Computed values

GGA-PBEsol gives H migration by the interstitial mechanism in diamond cubic Si [Fd-3m] (path: the lowest for long-range travel, charge -1) (remark: the same calculation in r2SCAN missed its lab check) a lowest principal component of the activation elastic dipole tensor, transition state minus the orientation average of the ground state (positive if the crystal expands) of -6.0 eV, a middle eigenvalue of ΔP = P_saddle − ⟨P_ground state⟩, with ⟨ ⟩ the average over orientations (positive for lattice expansion) of 2.7 eV and a highest principal value of the activation elastic dipole tensor (saddle point minus orientation-averaged ground state, positive for expansion) of 2.7 eV.
RPBE predicts that migration of the P(N)–Vac(N) pair in rock-salt NZr (path: the lowest for long-range travel) (remark: not checked against measurements) has a lowest principal component of the activation elastic dipole tensor, transition state minus the orientation average of the ground state (positive if the crystal expands) of -12.2 eV, a middle eigenvalue of ΔP = P_saddle − ⟨P_ground state⟩, with ⟨ ⟩ the average over orientations (positive for lattice expansion) of 2.1 eV and a highest principal value of the activation elastic dipole tensor (saddle point minus orientation-averaged ground state, positive for expansion) of 29.3 eV.
HSE predicts that oxygen interstitial migration in 4H-CSi [P63mc, #186] (path: the lowest for long-range travel within one plane, charge -2) (remark: unreliable, as a carrier is only weakly bound; not checked against measurements) has a lowest principal component of the activation elastic dipole tensor, transition state minus the orientation average of the ground state (positive if the crystal expands) of -5.7 eV, a middle eigenvalue of ΔP = P_saddle − ⟨P_ground state⟩, with ⟨ ⟩ the average over orientations (positive for lattice expansion) of -0.4 eV and a highest principal value of the activation elastic dipole tensor (saddle point minus orientation-averaged ground state, positive for expansion) of 14.2 eV.
GGA-PBEsol predicts that F migration by the interstitial mechanism in C54 TiSi2 [Fddd] (path: the lowest for long-range travel along one line) (remark: a rival form or path lies close; not checked against measurements) has a lowest principal component of the activation elastic dipole tensor, transition state minus the orientation average of the ground state (positive if the crystal expands) of -5.9 eV, a middle eigenvalue of ΔP = P_saddle − ⟨P_ground state⟩, with ⟨ ⟩ the average over orientations (positive for lattice expansion) of 1.9 eV and a highest principal value of the activation elastic dipole tensor (saddle point minus orientation-averaged ground state, positive for expansion) of 3.4 eV.
r²SCAN gives migration of the Zn(In)–Vac(In) pair in bixbyite In2O3 [Ia-3, #206] (path: the lowest for long-range travel, charge -4) (remark: the pair may not be bound; a rival form or path lies close; not checked against measurements) a lowest principal component of the activation elastic dipole tensor, transition state minus the orientation average of the ground state (positive if the crystal expands) of -3.7 eV, a middle eigenvalue of ΔP = P_saddle − ⟨P_ground state⟩, with ⟨ ⟩ the average over orientations (positive for lattice expansion) of 1.8 eV and a highest principal value of the activation elastic dipole tensor (saddle point minus orientation-averaged ground state, positive for expansion) of 11.7 eV.
r²SCAN predicts that Pd migration by the interstitial mechanism in wurtzite GaN [P63mc] (path: the lowest for long-range travel within one plane, charge 0) (remark: not checked against measurements) has a lowest principal component of the activation elastic dipole tensor, transition state minus the orientation average of the ground state (positive if the crystal expands) of -4.7 eV, a middle eigenvalue of ΔP = P_saddle − ⟨P_ground state⟩, with ⟨ ⟩ the average over orientations (positive for lattice expansion) of -1.4 eV and a highest principal value of the activation elastic dipole tensor (saddle point minus orientation-averaged ground state, positive for expansion) of 5.2 eV.
HSE predicts that C migration by the interstitial mechanism in β-Ga2O3 [C2/m] (path: the lowest for long-range travel along one line, charge +4) (remark: a rival form or path lies close; not checked against measurements) has a lowest principal component of the activation elastic dipole tensor, transition state minus the orientation average of the ground state (positive if the crystal expands) of -4.7 eV, a middle eigenvalue of ΔP = P_saddle − ⟨P_ground state⟩, with ⟨ ⟩ the average over orientations (positive for lattice expansion) of -1.3 eV and a highest principal value of the activation elastic dipole tensor (saddle point minus orientation-averaged ground state, positive for expansion) of 3.7 eV.
r²SCAN predicts that aluminum interstitial migration in rutile GeO2 (path: the lowest for long-range travel along one line, charge +3) (remark: not checked against measurements) has a lowest principal component of the activation elastic dipole tensor, transition state minus the orientation average of the ground state (positive if the crystal expands) of 2.8 eV, a middle eigenvalue of ΔP = P_saddle − ⟨P_ground state⟩, with ⟨ ⟩ the average over orientations (positive for lattice expansion) of 2.8 eV and a highest principal value of the activation elastic dipole tensor (saddle point minus orientation-averaged ground state, positive for expansion) of 2.9 eV.
r²SCAN gives As migration by the interstitial mechanism in cubic Y2O3 [Ia-3] (path: the lowest for long-range travel, charge -1) (remark: a rival form or path lies close; not checked against measurements) a lowest principal component of the activation elastic dipole tensor, transition state minus the orientation average of the ground state (positive if the crystal expands) of -8.9 eV, a middle eigenvalue of ΔP = P_saddle − ⟨P_ground state⟩, with ⟨ ⟩ the average over orientations (positive for lattice expansion) of -1.5 eV and a highest principal value of the activation elastic dipole tensor (saddle point minus orientation-averaged ground state, positive for expansion) of 7.8 eV.
GGA-PBEsol gives migration of the Cu(Co)–Vac(Co) pair in hcp Co (path: the lowest for long-range travel) (remark: a rival form or path lies close; the same calculation in RPBE missed its lab check) a lowest principal component of the activation elastic dipole tensor, transition state minus the orientation average of the ground state (positive if the crystal expands) of -1.3 eV, a middle eigenvalue of ΔP = P_saddle − ⟨P_ground state⟩, with ⟨ ⟩ the average over orientations (positive for lattice expansion) of -1.0 eV and a highest principal value of the activation elastic dipole tensor (saddle point minus orientation-averaged ground state, positive for expansion) of 9.2 eV.
HSE gives N migration by the interstitial mechanism in zinc-blende SiGe [F-43m] (an ordered alloy, path: the lowest for long-range travel, charge -1) (remark: not checked against measurements) a lowest principal component of the activation elastic dipole tensor, transition state minus the orientation average of the ground state (positive if the crystal expands) of -14.0 eV, a middle eigenvalue of ΔP = P_saddle − ⟨P_ground state⟩, with ⟨ ⟩ the average over orientations (positive for lattice expansion) of 0.6 eV and a highest principal value of the activation elastic dipole tensor (saddle point minus orientation-averaged ground state, positive for expansion) of 11.6 eV.
GGA-PBEsol predicts that cobalt interstitial migration in hexagonal La2O3 (path: the lowest for long-range travel within one plane, charge 0) (remark: a rival form or path lies close; the supercell may bias an open shell's anisotropy; not checked against measurements) has a lowest principal component of the activation elastic dipole tensor, transition state minus the orientation average of the ground state (positive if the crystal expands) of -9.3 eV, a middle eigenvalue of ΔP = P_saddle − ⟨P_ground state⟩, with ⟨ ⟩ the average over orientations (positive for lattice expansion) of -6.8 eV and a highest principal value of the activation elastic dipole tensor (saddle point minus orientation-averaged ground state, positive for expansion) of 2.1 eV.